{"compound": "CrNi6Ge", "space_group": "P4/mmm", "method": "AM05", "N(E) within ~0.2 eV of EF [states/eV per atom]": 0.945, "DOS spin polarization near EF [%]": 61.13, "maximum site-projected spin moment [μB]": 1.601}
{"compound": "RhCo4", "space_group": "I4/m", "method": "r2SCAN", "N(E) within ~0.2 eV of EF [states/eV per atom]": 0.831, "DOS spin polarization near EF [%]": -67.12, "maximum site-projected spin moment [μB]": 1.942}
{"compound": "Mn4VFeSi2N2", "space_group": "I422", "method": "PBEsol", "remark": "doubtful", "N(E) within ~0.2 eV of EF [states/eV per atom]": 0.891, "DOS spin polarization near EF [%]": -31.99, "maximum site-projected spin moment [μB]": 0.869}
{"compound": "SrPtZn4", "space_group": "P-6m2", "method": "LDA", "N(E) within ~0.2 eV of EF [states/eV per atom]": 0.517}
{"compound": "SeTe", "space_group": "C2/m", "system": "biaxial ε∥ = +1%, (001) plane", "method": "MN12-SX", "N(E) within ~0.2 eV of EF [states/eV per atom]": 0.230, "Fermi-surface average of vF [10⁵ m/s]": 8.756}
{"compound": "Ti5RuFe4", "space_group": "P4/mmm", "system": "uniaxially strained by +0.8% along [110]", "method": "r2SCAN", "N(E) within ~0.2 eV of EF [states/eV per atom]": 0.202, "E(ε) − E(0) [meV/atom]": 0.564, "stress along the uniaxial loading direction (positive for tension) [GPa]": 2.169}
{"compound": "Ti2CrN3", "space_group": "I4/mmm", "system": "biaxial ε∥ = -0.75%, (001) plane", "method": "LDA", "N(E) within ~0.2 eV of EF [states/eV per atom]": 0.421, "DOS spin polarization near EF [%]": 6.81, "maximum site-projected spin moment [μB]": 1.714, "E(ε) − E(0) [meV/atom]": 2.955, "average in-plane stress (σxx + σyy)/2 (tensile > 0) [GPa]": -5.744}
{"compound": "PtSn", "space_group": "Pm-3m", "method": "LDA (VWN)", "N(E) within ~0.2 eV of EF [states/eV per atom]": 0.520, "Fermi-surface average of vF [10⁵ m/s]": 7.467}
{"compound": "V2Pt3Zn", "space_group": "P4/mmm", "system": "biaxial ε∥ = +0.8%, (110) plane", "method": "rMS-RPBEl", "N(E) within ~0.2 eV of EF [states/eV per atom]": 0.561}
{"compound": "HfTa2SiC4", "space_group": "P3m1", "method": "HSE06", "N(E) within ~0.2 eV of EF [states/eV per atom]": 0.420, "Voigt–Reuss–Hill shear modulus [GPa]": 68.10, "VRH Young's modulus [GPa]": 183.0, "C11 [GPa]": 308.4, "C12 [GPa]": 149.3, "C13 [GPa]": 143.8}
{"compound": "epsilon-dititanium nitride", "space_group": "P42/mnm", "system": "biaxial ε∥ = +2.4%, (100) plane", "method": "LDA", "N(E) within ~0.2 eV of EF [states/eV per atom]": 0.525, "E(ε) − E(0) [meV/atom]": 16.16, "average in-plane stress (σxx + σyy)/2 (tensile > 0) [GPa]": 8.861}
{"compound": "TiCo4Ge3", "space_group": "I4/mmm", "method": "r2SCAN", "N(E) within ~0.2 eV of EF [states/eV per atom]": 0.246, "DOS spin polarization near EF [%]": 73.05, "Voigt–Reuss–Hill shear modulus [GPa]": 52.81, "VRH Young's modulus [GPa]": 144.6, "C11 [GPa]": 276.9, "C12 [GPa]": 136.0}
{"compound": "BaLa2SnO6", "space_group": "P4/mmm", "method": "r2SCAN+rVV10", "N(E) within ~0.2 eV of EF [states/eV per atom]": 0.605}
{"compound": "Co2Ga3", "space_group": "P-3m1", "method": "HSE06", "N(E) within ~0.2 eV of EF [states/eV per atom]": 0.535}
{"compound": "HfNb2MoC4", "space_group": "C2/m", "system": "uniaxially strained by +1.5% along [001]", "method": "HSE06", "N(E) within ~0.2 eV of EF [states/eV per atom]": 0.294}
{"compound": "MgSc2Fe", "space_group": "P4/mmm", "system": "+1% biaxial strain in the (001) plane", "method": "LDA", "N(E) within ~0.2 eV of EF [states/eV per atom]": 0.494, "E(ε) − E(0) [meV/atom]": 1.016, "average in-plane stress (σxx + σyy)/2 (tensile > 0) [GPa]": 1.158}
{"compound": "BaGd2Se3", "space_group": "P-3m1", "system": "in the BaLa2Se3 lattice", "method": "PBEsol", "N(E) within ~0.2 eV of EF [states/eV per atom]": 1.718, "DOS spin polarization near EF [%]": -76.65, "Voigt–Reuss–Hill shear modulus [GPa]": 29.43, "VRH Young's modulus [GPa]": 70.91, "C11 [GPa]": 75.59, "C12 [GPa]": 15.92}
{"compound": "NaLi2CrO4", "space_group": "I-42m", "system": "under 10 GPa", "method": "PBEsol", "N(E) within ~0.2 eV of EF [states/eV per atom]": 0.478, "DOS spin polarization near EF [%]": 100, "maximum site-projected spin moment [μB]": 0.903}
{"compound": "BaPtGe2", "space_group": "R-3m", "method": "LDA", "N(E) within ~0.2 eV of EF [states/eV per atom]": 0.372, "Fermi-surface average of vF [10⁵ m/s]": 5.984}
{"compound": "W4IrPt3", "space_group": "Fmm2", "method": "AM05", "N(E) within ~0.2 eV of EF [states/eV per atom]": 0.569}
{"compound": "LaCuGe", "space_group": "P-6m2", "system": "-0.75% biaxial strain in the (0001) plane", "method": "r2SCAN", "N(E) within ~0.2 eV of EF [states/eV per atom]": 0.597, "Fermi-surface average of vF [10⁵ m/s]": 2.477, "E(ε) − E(0) [meV/atom]": 1.679, "average in-plane stress (σxx + σyy)/2 (tensile > 0) [GPa]": -1.562}
{"compound": "LiSc4Co2", "space_group": "R-3m", "method": "HSE06", "remark": "doubtful: it relaxed to a cell whose proportions differ from the given one's by over 8%", "N(E) within ~0.2 eV of EF [states/eV per atom]": 0.532, "Voigt–Reuss–Hill shear modulus [GPa]": 24.95, "VRH Young's modulus [GPa]": 67.93, "C11 [GPa]": 117.0, "C12 [GPa]": 64.32, "C13 [GPa]": 59.49}
{"compound": "Hf3SSe2Te3", "space_group": "P3m1", "method": "rMS-RPBEl", "N(E) within ~0.2 eV of EF [states/eV per atom]": 0.192}
{"compound": "NbAuGa", "space_group": "P63/mmc", "method": "MS1", "N(E) within ~0.2 eV of EF [states/eV per atom]": 0.581}